Calculated properties

Within DFT (r2SCAN), Ba3Dy2O5Cl2 (I4/mmm, No. 139) is found to have a density of 6.05 g/cm³ and an energy above competing phases of -10 meV/atom.
Within DFT (r2SCAN), UCo (Pm-3m) is found to have a net magnetic moment of 0.8 μB per atom.
Ba2Ca(O2)3 (C2/c, No. 15) (gap: HSE06) was studied in the Bethe-Salpeter equation (on r2SCAN's bands), where its binding energy of the lowest singlet exciton by the Bethe-Salpeter equation equals 0.864 eV and its height of the lowest singlet exciton above the lowest triplet equals 956.5 meV.
Within r2SCAN+rVV10, NaAlTe2 (I4/mcm, No. 140) is found to have a formation energy of -0.8 eV per atom.
Within VASP (PBEsol with hybrid band edges), GaSe containing 10^17.8 Zn atoms/cm³, grown at 900 °C and anion richness 0.9 (0 = anion-poor, 1 = anion-rich) (remark: in holes, at the solubility limit) is found to have a log10 of the doping limit per cm³ of 15.57.
Within DFT (r2SCAN), a (001) slab of Ba2PdAg (P21/m, No. 11) is found to have a work function of 1.9 eV.
Within DFT (PBE), HfPd2Au (I4/mmm, No. 139) is found to have a density of 14.47 g/cm³, an energy above competing phases of -3 meV/atom, a cohesive energy of 4.96 eV/atom and a states at Fermi level of 0.32 per eV per atom.
Be2SiS4 (I-4, No. 82) was studied in DFT (r2SCAN), where its density equals 2.44 g/cm³, its energy above competing phases equals 56 meV/atom and its cohesive energy equals 4.41 eV/atom.